First-principles data

Calculations on LiRhZn2 (Fm-3m) with r2SCAN yield a heat of formation of -0.42 eV per atom.

With PET-OMat-S (machine-learned potential), we obtain for Sr2MnRePb4 (I-4m2) (remark: doubtful: it relaxed to a cell whose proportions differ from the given one's by over 8%) a heat of formation of 0.15 eV per atom.